YCuAs2 (C2/m) by PBEsol → electronic DOS in a window of about ±0.4 eV centered on the Fermi energy 0.208 states/eV per atom
1T-NbSe2 (P-3m1), vanadium substituting for niobium, on 1 of 9 sublattice sites by r2SCAN → electronic DOS in a window of about ±0.4 eV centered on the Fermi energy 0.436 states/eV per atom, spin polarisation near the Fermi level -0.30 %, maximum spin magnetic moment on a single atom 1.908 μ_B